DFT results

zinc indium sulfide (space group Fd3̄m) (+1.6% uniaxial strain along [111]) was studied in HSE06@PBE, where its calculated bandgap equals 2.4 eV. As measured, unstrained ZnIn2S4 (spinel, Fd-3m) has a band gap of 2.4 eV (80 K, photoluminescence and resonant Raman).
Within PBE, TaTi₂CrC₄ (space group Cmmm) is found to have an average DOS within approximately ±0.4 eV of the Fermi level of 0.310 states/eV per atom and a maximum site-projected spin moment of 1.517 Bohr magnetons.